{"compound": "gas-phase dissociative electron attachment e⁻ + Hf(tBu)(OMe)3 → Hf(tBu)(OMe)2 + OCH3⁻", "method": "ωB97M-V//ωB97X-D3(BJ)", "remark": "not checked against measurements", "thermochemical threshold energy at 0 K [eV]": 3.93}
{"compound": "gas-phase ion-pair formation e⁻ + RhCp(C2H4)(CO) → RhCp(CO)⁻ + C2H4⁺ + e⁻", "method": "r²SCAN-D4//ωB97X-D3(BJ)", "remark": "not checked against measurements", "thermochemical threshold energy at 0 K [eV]": 10.70}
{"compound": "gas-phase dissociative electron attachment e⁻ + AlCpMe2 → AlMe2 + Cp⁻", "method": "ωB97M-V//ωB97X-D3(BJ)", "remark": "not checked against measurements", "thermochemical threshold energy at 0 K [eV]": 1.73}
{"compound": "GeCl2I + I⁺ + 2e⁻ channel in the electron ionization of gas-phase GeCl2I2", "method": "ωB97M-V//ωB97X-D3(BJ)", "remark": "not checked against measurements", "thermochemical threshold energy at 0 K [eV]": 12.65}
{"compound": "the gas-phase dissociative ionization e⁻ + C6F12O → CF3CFC(O)CF(CF3)2 + F⁺ + 2 e⁻", "system": "parent molecule: perfluoro(2-methyl-3-pentanone)", "method": "PBE0-D3(BJ)//ωB97X-D3(BJ)", "thermochemical threshold energy at 0 K [eV]": 21.73}
{"compound": "gas-phase ion-pair dissociation e⁻ + IrF2Cl2 → IrFCl2⁺ + F⁻ + e⁻", "method": "PBE0-D3(BJ)//ωB97X-D3(BJ)", "remark": "not checked against measurements; a ground state's spin is unsure", "thermochemical threshold energy at 0 K [eV]": 9.91}
{"compound": "gas-phase dissociative attachment (e + PtO(OH) → OH + PtO⁻)", "method": "r²SCAN-D4//ωB97X-D3(BJ)", "remark": "not checked against measurements", "thermochemical threshold energy at 0 K [eV]": 1.46}
{"compound": "gas-phase dissociative electron attachment e⁻ + GeMe3(vinyl) → GeMe2(vinyl) + CH3⁻", "method": "PBE0-D3(BJ)//ωB97X-D3(BJ)", "remark": "not checked against measurements", "thermochemical threshold energy at 0 K [eV]": 3.34}
{"compound": "the gas-phase dissociative ionization e⁻ + B(NCO)3 → B(NCO)2⁺ + NCO + 2 e⁻", "method": "ωB97M-V//ωB97X-D3(BJ)", "remark": "not checked against measurements", "thermochemical threshold energy at 0 K [eV]": 12.17}
{"compound": "the gas-phase ion-pair formation e⁻ + AlH3(NCMe) → AlH2(NCMe)⁺ + H⁻ + e⁻", "system": "NCMe: acetonitrile", "method": "PBE0-D3(BJ)//ωB97X-D3(BJ)", "remark": "not checked against measurements", "thermochemical threshold energy at 0 K [eV]": 8.15}
{"compound": "the gas-phase dissociative ionization e⁻ + NEtMe → CH3NCHCH3⁺ + H + 2 e⁻", "system": "parent molecule: ethylmethylaminyl radical", "method": "ωB97M-V//ωB97X-D3(BJ)", "remark": "not checked against measurements", "thermochemical threshold energy at 0 K [eV]": 9.94}
{"compound": "gas-phase dissociative ionization e⁻ + AlCpH → AlCp + H⁺ + 2 e⁻", "method": "CCSD(T)//ωB97X-D3(BJ)", "remark": "not checked against measurements", "thermochemical threshold energy at 0 K [eV]": 14.73}
{"compound": "the gas-phase ion-pair formation e⁻ + PH2(OMe) → PH(OMe)⁺ + H⁻ + e⁻", "method": "PBE0-D3(BJ)//ωB97X-D3(BJ)", "remark": "not checked against measurements", "thermochemical threshold energy at 0 K [eV]": 10.58}
{"compound": "the gas-phase dissociative ionization e⁻ + SiH3(OtBu) → SiH2(OtBu) + H⁺ + 2 e⁻", "method": "B2GP-PLYP-D3(BJ)//ωB97X-D3(BJ)", "remark": "not checked against measurements", "thermochemical threshold energy at 0 K [eV]": 17.40}
{"compound": "gas-phase dissociative ionization e⁻ + B(vinyl)2 → B(vinyl)⁺ + C2H3 + 2 e⁻", "method": "r²SCAN-D4//ωB97X-D3(BJ)", "remark": "not checked against measurements", "thermochemical threshold energy at 0 K [eV]": 12.59}
{"compound": "gas-phase dissociative ionization e⁻ + MoCl3(OtBu) → MoCl3⁺ + OtBu + 2 e⁻", "method": "B2GP-PLYP-D3(BJ)//ωB97X-D3(BJ)", "remark": "not checked against measurements", "thermochemical threshold energy at 0 K [eV]": 12.58}
{"compound": "gas-phase dissociative ionization e⁻ + InCl(NEtMe) → InCl + NEtMe⁺ (rearranged) + 2 e⁻", "method": "B2GP-PLYP-D3(BJ)//ωB97X-D3(BJ)", "remark": "not checked against measurements", "thermochemical threshold energy at 0 K [eV]": 5.71}
{"compound": "gas-phase dissociative electron attachment e⁻ + SnMeBr3 → SnBr3 + CH3⁻", "method": "r²SCAN-D4//ωB97X-D3(BJ)", "remark": "not checked against measurements", "thermochemical threshold energy at 0 K [eV]": 2.60}
{"compound": "the gas-phase dissociative ionization e⁻ + NiMe2 → NiMe⁺ + CH3 + 2 e⁻", "method": "B2GP-PLYP-D3(BJ)//ωB97X-D3(BJ)", "remark": "not checked against measurements; a ground state's spin is unsure", "thermochemical threshold energy at 0 K [eV]": 9.77}
{"compound": "gas-phase dissociative electron attachment e⁻ + BMe2(OSiMe3) → BMe(OSiMe3)⁻ (rearranged) + CH3", "method": "B2GP-PLYP-D3(BJ)//ωB97X-D3(BJ)", "remark": "not checked against measurements", "thermochemical threshold energy at 0 K [eV]": 3.06}
{"compound": "P(O)H⁻ + H dissociation channel of electron attachment to an isolated P(O)H2 molecule", "method": "CCSD(T)//ωB97X-D3(BJ)", "remark": "not checked against measurements", "thermochemical threshold energy at 0 K [eV]": 1.01}
{"compound": "gas-phase dissociative ionization e⁻ + SiI(OMe)2 → Si(OMe)2⁺ + I + 2 e⁻", "method": "CCSD(T)//ωB97X-D3(BJ)", "remark": "not checked against measurements", "thermochemical threshold energy at 0 K [eV]": 9.80}
{"compound": "the gas-phase dissociative electron attachment e⁻ + PH2(tBu) → PH(tBu) + H⁻", "method": "ωB97M-V//ωB97X-D3(BJ)", "remark": "not checked against measurements", "thermochemical threshold energy at 0 K [eV]": 2.72}
{"compound": "gas-phase dissociative ionization e⁻ + BMe3(NCMe) → BMe3 + MeCN⁺ + 2 e⁻", "system": "NCMe: acetonitrile", "method": "PBE0-D3(BJ)//ωB97X-D3(BJ)", "remark": "not checked against measurements", "thermochemical threshold energy at 0 K [eV]": 11.99}